With r2SCAN+rVV10, we obtain for As2Se3 in Pnma (remark: without LO-TO splitting) an ω$_{max}$(Γ) of 280 1/cm. Calculations on Lu2Ti2O7 in C2/m with DFT-r2SCAN (remark: without LO-TO splitting) yield an ω$_{max}$(Γ) of 857 1/cm.